Task: estimate the optB86b-vdW result for CePO<sub>4</sub> in P2<sub>1</sub>/c, No. 14.
Answer: computed lowest direct bandgap 0.14 eV

Q: What does an optimally tuned hybrid give for Tm2CdS4 in Fd-3m (on the r2SCAN structure) (remark: 4f levels left out)?
A: The computed lowest direct bandgap is 2.79 eV.
Experimentally, it has an optical gap of 2.4 eV (spinel, approximate, optical absorption).